{"compound": "tetragonal NdCo₂Si₂", "space_group": "I4/mmm", "method": "r²SCAN", "formation energy from the elements [eV per atom]": -0.69}
{"compound": "ScTiN2", "space_group": "R-3m", "system": "(10-14) surface", "method": "r²SCAN", "H adsorption energy (r2SCAN) [eV]": 0.42, "S adsorption energy (r2SCAN) [eV]": -0.37, "E_ads(H) − E_ads(S) (r2SCAN) [eV]": 0.79}
{"compound": "trigonal Ta₂Ru₄SnGe", "space_group": "P3̄m1", "system": "(101̄3)-oriented surface", "method": "r²SCAN", "work function [eV]": 4.52}
{"compound": "monoclinic K₂BiInS₄", "space_group": "P2/c", "system": "start: r²SCAN", "method": "GW (G₀W₀@r²SCAN)", "computed VBM–CBM gap [eV]": 3.00}